Computed values

With r2SCAN+rVV10, we obtain for AlMe2Cl adsorbed on a free monolayer of WS2 (coverage 0.72 per nm², intact) a d_min(Al_ads-S_surf) of 2.80 angstrom and a largest change in d(Al–Cl) from the free to the adsorbed molecule of 0.023 angstrom.